First-principles data

## Cl4Fr2Mn (space group I4/mmm), neutral V_Cl defect (next to 1 Mn), 28-atom cell
HSE06 hybrid DFT results
average outward breathing displacement of the defect's nearest neighbours: 0.045 Å
greatest distance moved by any host atom: 0.100 Å

## YIn3 (space group C2/m), neutral In-on-Y antisite (site 2 of 2), 36-atom cell
r2SCAN meta-GGA results
average outward breathing displacement of the defect's nearest neighbours: -0.040 Å
greatest distance moved by any host atom: 0.095 Å

## Ba2CuP2Pd (space group P-6m2), neutral V_Pd defect, 24-atom cell
r2SCAN meta-GGA results
average outward breathing displacement of the defect's nearest neighbours: 0.155 Å
greatest distance moved by any host atom: 0.155 Å

## C2Ga2Mo3V (space group P3m1), neutral Ga_V defect, 32-atom cell
r2SCAN meta-GGA results
average outward breathing displacement of the defect's nearest neighbours: 0.013 Å
greatest distance moved by any host atom: 0.095 Å

## In2Mg (space group I4/mmm), neutral V_In defect, 27-atom cell
DFT (PBEsol) results
average outward breathing displacement of the defect's nearest neighbours: -0.037 Å
greatest distance moved by any host atom: 0.106 Å

## BCo2RuZr (space group P4/mmm), neutral Ru_Co defect, 30-atom cell
r2SCAN meta-GGA results
average outward breathing displacement of the defect's nearest neighbours: 0.094 Å
greatest distance moved by any host atom: 0.094 Å

## In4SbSe3 (space group I4/mmm), neutral Se vacancy (site 1 of 2), 32-atom cell
r2SCAN meta-GGA results
average outward breathing displacement of the defect's nearest neighbours: -0.133 Å
greatest distance moved by any host atom: 0.516 Å

## KLaO6Ti2 (space group C2/m), neutral V_O defect (4-fold site), 30-atom cell
HSE06 hybrid DFT results
average outward breathing displacement of the defect's nearest neighbours: 0.047 Å
greatest distance moved by any host atom: 0.399 Å

## Rh2Pt7 (space group P-31m), neutral Rh vacancy, 27-atom cell
r2SCAN meta-GGA results
average outward breathing displacement of the defect's nearest neighbours: -0.056 Å
greatest distance moved by any host atom: 0.070 Å

## Cu2LaNi3 (space group P6/mmm), neutral V_La defect, 36-atom cell
r2SCAN meta-GGA results
average outward breathing displacement of the defect's nearest neighbours: -0.044 Å
greatest distance moved by any host atom: 0.442 Å

## As2La4SbTe (space group P2/m), neutral V_Sb defect, 32-atom cell
r2SCAN meta-GGA results
average outward breathing displacement of the defect's nearest neighbours: 0.048 Å
greatest distance moved by any host atom: 0.074 Å

## La2P4Rh3Zn (space group P-4m2), neutral V_P defect (site 2 of 3), 30-atom cell
r2SCAN meta-GGA results
average outward breathing displacement of the defect's nearest neighbours: -0.045 Å
greatest distance moved by any host atom: 0.205 Å

## La3N3Ni2P2 (space group I4/mmm), neutral V_N defect (next to 6 La), 50-atom cell
r2SCAN meta-GGA results
average outward breathing displacement of the defect's nearest neighbours: 0.160 Å
greatest distance moved by any host atom: 0.180 Å

## Hf3ScZn8 (space group P3m1), neutral V_Zn defect (site 4 of 4), 36-atom cell
r2SCAN meta-GGA results
average outward breathing displacement of the defect's nearest neighbours: -0.016 Å
greatest distance moved by any host atom: 0.122 Å

## InSr2 (space group I4/mmm), neutral In_Sr defect, 27-atom cell
r2SCAN meta-GGA results
average outward breathing displacement of the defect's nearest neighbours: -0.198 Å
greatest distance moved by any host atom: 0.655 Å

## AgHfZn14 (space group Amm2), neutral Ag_Zn defect (next to 11 Zn), 32-atom cell
DFT (PBEsol) results
average outward breathing displacement of the defect's nearest neighbours: 0.034 Å
greatest distance moved by any host atom: 0.195 Å

## C4HfTa4V (space group P2/m), neutral Vac_C defect (next to 2 Hf, 3 Ta and 1 V), 30-atom cell
r2SCAN meta-GGA results
average outward breathing displacement of the defect's nearest neighbours: 0.043 Å
greatest distance moved by any host atom: 0.154 Å

## GaSc4SeTe2 (space group P2/m), neutral Ga_Sc defect (next to 2 Ga, 1 Se and 3 Te), 32-atom cell
r2SCAN meta-GGA results
average outward breathing displacement of the defect's nearest neighbours: 0.059 Å
greatest distance moved by any host atom: 0.140 Å

## Al6AsN2P3 (space group Cm), neutral P_N defect (site 2 of 2), 36-atom cell
r2SCAN meta-GGA results
average outward breathing displacement of the defect's nearest neighbours: 0.329 Å
greatest distance moved by any host atom: 0.354 Å

## K2MgSnTe4 (space group I-42m), neutral V_Mg defect, 32-atom cell
r2SCAN meta-GGA results
average outward breathing displacement of the defect's nearest neighbours: 0.040 Å
greatest distance moved by any host atom: 0.128 Å

## GePt3Si2Ti3 (space group Imm2), neutral V_Ge defect, 36-atom cell
r2SCAN meta-GGA results
average outward breathing displacement of the defect's nearest neighbours: 0.009 Å
greatest distance moved by any host atom: 0.040 Å

## AlMg2Pt4Si3 (space group P-4m2), neutral V_Pt defect (site 1 of 3), 40-atom cell
r2SCAN meta-GGA results
average outward breathing displacement of the defect's nearest neighbours: -0.060 Å
greatest distance moved by any host atom: 0.114 Å

## W2MoSe2Te4 (space group P-6m2), neutral W-on-Te antisite (site 2 of 2), 36-atom cell
r2SCAN+rVV10 results
average outward breathing displacement of the defect's nearest neighbours: -0.311 Å
greatest distance moved by any host atom: 0.312 Å

## AlAs4In5N2 (space group P3m1), neutral V_In defect (site 4 of 5), 36-atom cell
r2SCAN meta-GGA results
average outward breathing displacement of the defect's nearest neighbours: -0.448 Å
greatest distance moved by any host atom: 0.479 Å